Computed values

* BaBi2O4 (space group C2/m): r2SCAN meta-GGA formation energy per atom -1.83 eV per atom
* monoclinic InMg2AgS4 (space group No. 8): r2SCAN+rVV10 magnetic moment per atom 0.00 μ_B/atom
* tetragonal BeZn3Se4 (space group No. 121): HSE06 hybrid DFT computed smallest valence-to-conduction band separation at the same k-point 2.91 eV, ρ_calc 5.04 g/cc, E_hull (compound itself excluded from the hull) 13 meV atom⁻¹
* rhombohedral VAlO3 (0001) (space group No. 148): r2SCAN meta-GGA surface formation energy 1.71 J m-2
* wurtzite-derived BeSiN2, temperature: 500: Boltzmann equation in r2SCAN orientation-averaged phonon thermal conductivity at 500 K from r²SCAN Boltzmann transport calculations 66.48 W m⁻¹ K⁻¹, lowest directional κL at 500 K (r2SCAN, phonon BTE) 63.83 W m⁻¹ K⁻¹, lattice thermal conductivity anisotropy ratio κ_max/κ_min at 500 K (BTE, r2SCAN) 1.08, ⟨Γ/ω⟩ (phonon BTE, r2SCAN, 500 K) 0.37 %, wave-like tunneling fraction of the lattice thermal conductivity at 500 K from the Boltzmann transport equation with r2SCAN 0.75 %
* Pd4Ga3Ge (space group R3): revTPSS ρ_calc 10.05 g/cc, DOS at the Fermi level 0.21 per eV per atom
* Cd4Te3Se (space group Pmm2): r2SCAN+rVV10 LTC in the direction of easiest heat flow at 300 K from the phonon Boltzmann equation at the r2SCAN level 3.88 W m⁻¹ K⁻¹
* BaGdPd2P2 (space group P63/mmc): r2SCAN meta-GGA computed band-gap energy 0.00 eV
* hexagonal Bi2CuZr6 (space group No. 189): r2SCAN meta-GGA magnetic moment per atom 0.00 μ_B/atom
* orthorhombic TlPO4 (space group No. 63): r2SCAN+rVV10 ρ_calc 6.44 g/cc, E_hull (compound itself excluded from the hull) -32 meV atom⁻¹, cohesive energy 4.67 eV per atom
* orthorhombic V2NbC (space group No. 63): r2SCAN, harmonic lowest zone-centre optical mode frequency calculated with r2SCAN (negative if imaginary) 175 cm-1, largest vibrational wavenumber at the Brillouin-zone centre (r2SCAN, LO shift omitted) 566 cm-1, r2SCAN frequency of the softest cell-doubling mode (imaginary shown as negative) 112 cm-1, frequency of the most unstable phonon mode from r2SCAN (negative, or 0 if all modes are stable) 0 cm-1, phonon cutoff frequency from r2SCAN 577 cm-1, ⟨ωph⟩ (r2SCAN) 320 cm-1
* tetragonal Cu3YBa2O6: HSE06, on the structure from r2SCAN+U high-frequency dielectric constant ε∞ 4.57
* tetragonal Sn2AgSc (212) (space group No. 123): r2SCAN meta-GGA electron work function 4.08 eV
* orthorhombic ScCuSrS3 (space group No. 63), temperature: 300, mass of: Sr, mass: 137.3: Boltzmann equation in the hybrid HSE06, with Sr's mass set to 137.3 HSE06 Boltzmann-transport mean phonon thermal conductivity at 300 K with mass substitution on one element 2.56 W m⁻¹ K⁻¹, lattice thermal conductivity along the most conductive direction at 300 K from the Boltzmann transport equation (HSE06, atomic mass of one element changed) 3.85 W m⁻¹ K⁻¹, lattice thermal conductivity along the least conductive direction at 300 K (BTE, HSE06, atomic mass of one element changed) 1.82 W m⁻¹ K⁻¹, lattice thermal conductivity anisotropy ratio κ_max/κ_min at 300 K (BTE, HSE06, one element's mass changed) 2.11, average isotopically pure lattice thermal conductivity at 300 K (BTE, HSE06, atomic mass of one element changed) 2.57 W m⁻¹ K⁻¹, mean frequency-normalised phonon broadening at 300 K from HSE06 Boltzmann transport with one element's atomic mass artificially changed 2.60 %
* orthorhombic BeNb4C2 (space group No. 63): r2SCAN meta-GGA magnetic moment per atom 0.00 μ_B/atom
* Mo4Ru (space group R-3m): G₀W₀@r2SCAN excited-electron lifetime at 2 eV from one-shot GW 7.7 fs, inelastic mean free path of electrons at 2 eV from one-shot GW 2.11 nm, inelastic mean free path of electrons at 5 eV from one-shot GW 1.4 nm, hot-hole lifetime at 2 eV (G0W0) 8.5 fs, inelastic scattering length of holes at 2 eV in the G0W0 approximation 3.2 nm
* L10 FeNi (space group P4/mmm): r2SCAN meta-GGA shear modulus G 83 GPa, Young's modulus 219 GPa
* monoclinic Ga3Ba3N5 (001) (space group No. 15): r2SCAN meta-GGA surface formation energy 0.75 J m-2
* tetragonal InCuSiSe4 (space group No. 82): r2SCAN+rVV10 shear modulus G 21 GPa, Young's modulus 54 GPa
* β-Al2TiO5 (space group Cmcm): Boltzmann equation in the hybrid HSE06 relative weight of the Wigner coherence term in κ_lat at 300 K (BTE with the HSE06 hybrid functional) 7.72 %, lattice thermal conductivity anisotropy κ_max/κ_min at 300 K (HSE06) 1.22, mean relative phonon linewidth at 300 K (HSE06) 2.8 %, mean phonon thermal conductivity at 300 K from Boltzmann transport with the HSE06 hybrid functional 11.43 W m⁻¹ K⁻¹; vs observed: thermal conductivity = 2 W/(m K) (orthorhombic, ceramic, 293 K)
* Mg4Te3Se (space group P-4m2), gap: G0W0, wavelength: 589, thickness: 10000: r2SCAN with independent particles and G0W0's gap polarization anisotropy of the absorption onset 0.10 eV, linear absorption coefficient at a wavelength of 589 nm 0.00 per μm, photovoltaic efficiency limit for an absorber thickness of 10000 nm 0.064 %, electronic contribution to the relative permittivity at the independent-particle level 4.49, Abbe number 19.7
* BiRhS (space group P213): r2SCAN+rVV10 volume per atom 19.4 Å³/atom
* orthorhombic AlTi2Si3 (space group No. 38): DFT (PBEsol) B0 136 GPa
* tetragonal CdAg2SiSe4 (space group No. 121): Boltzmann equation in r2SCAN ⟨Γ/ω⟩ (phonon BTE, r2SCAN, 300 K) 8.36 %